r²SCAN run on tetragonal Mg2AuBaSi (No. 107) finished: resistivity from phonons at 300 K (in the basal plane) = 21.63 μΩ cm, resistivity from phonons at 300 K (along c) = 14.74 μΩ cm, electron-phonon coupling constant λ = 0.276, electrons' mean free path at 300 K = 10.45 nm